Computed values

We ran DFT (LDA) on GeSSe (P3m1) and found that its average volume per atom is 20.1 Å3/atom. We ran BLYP+U on MgMnF₄ (Cmmm) (+3% uniaxial strain along [010], other dimensions held) and found that its largest on-site spin moment is 4.695 μ_B. When Zn₆SSe₃Te₂ (P3m1) (at 3 GPa) is calculated with HSE06@PBE, the computed minimum vertical band gap is 1.253 eV. When Sn3SiO8 (R-3) (-3% biaxial strain in the (10-10) plane) is calculated with HSE06@PBE, the computed energy band gap is 2.99 eV. We ran DFT-PBEsol on LiBiCr₄O₈ (I4̄m2) (+2.4% uniaxial strain along [100]) and found that its me* is 0.80 m₀. We ran PET-MAD-S 1.6+D3(BJ) (machine-learned potential) on Cu₂Ti₃TeP₆O₂₄ (R3) and found that its average volume per atom is 12.6 Å3/atom. When ordered InGa₀.₅Al₀.₅Se₃ (R3) (-1.5% uniaxial strain along [11-20]) is calculated with PET-MAD-S 1.6 (machine-learned potential), the strain energy is 1.213 meV atom⁻¹ and the uniaxial stress (+ tensile, − compressive) is -1.118 GPa. We ran DFT (LDA) on FeSbCl (Pmn2₁) (on the lattice of FeBiCl) and found that its electronic DOS in a window of about ±0.2 eV centered on the Fermi energy is 1.011 states/eV per atom, its spin polarization near the Fermi level is -55.64 % and its largest on-site spin moment is 2.408 μ_B. We ran DFT-PBE on TaNb₂CO₂ (Cm) (+0.5% uniaxial strain along [010]) and found that its cell parameter a is 7.852 Å, its unit-cell parameter b is 2.984 Å, its c is 5.939 Å, its ρ is 9.958 g/cc, its mean nearest-neighbour distance is 2.235 Å and its shortest bond length from C to its first coordination sphere is 2.220 Å. We ran vdW-DF on CoNi2Pd2 (R3m) (on the lattice of CoNi2Cu2) and found that its electronic DOS in a window of about ±0.2 eV centered on the Fermi energy is 1.086 states/eV per atom, its spin polarization near the Fermi level is -63.71 % and its largest on-site spin moment is 1.658 μ_B. We ran SevenNet-l3i5 (machine-learned potential) on TiCu (R3̄m) (remark: without LO-TO splitting) and found that its maximum zone-center phonon frequency (no LO-TO splitting) is 172 1/cm. Experimentally, MgO (rock salt, Fm-3m) at ambient pressure has a band gap of 7.7 eV. When h-MgO (P6₃/mmc) (at 16 GPa) is calculated with DFT (LDA), the computed energy band gap is 3.96 eV.